First-principles data

r2SCAN gives ordered In₀.₅Ga₀.₅Sb (P3m1, trigonal) (2 + 2 superlattice) a density of 5.540 g/cm³, a mean distance to the nearest neighbour of 2.723 Å, a lattice constant a of 4.474 Å, a lattice constant c of 14.80 Å, a mean distance from In to its 4 nearest neighbours of 2.800 Å and a mean distance from Ga to its 4 nearest neighbours of 2.707 Å.
PBE gives TaGeSi (Fdd2, orthorhombic) a volume of 16 Å³/atom.